Compound, Case, Method, Remark, Stable charge with the Fermi level at the VBM of Si0.75Ge0.25 [e], Stable charge with the Fermi level at the CBM of Si0.75Ge0.25 [e]
interstitial H near SiO2 on Si-strained Si0.75Ge0.25(001), "5.6 Å into the amorphous SiO2 from interface 1, bonded to 1 O at charge +1, bonded to 1 Si at charge -1", HSE06, one site in one model; shallow levels aren't counted; its depth differs with its charge, 1, -1